DFT results

Li2MnS2 in I4/mmm; r2SCAN+rVV10; formation energy from the elements: -1.01 eV/atom
LaNbO in P2_1/m; DFT-r2SCAN; calculated density: 7.73 g/cc; energy relative to competing phases: 98 meV/atom; energy of cohesion: 6.35 eV/atom; total density of states (TDOS) at E_F: 0.66 per eV per atom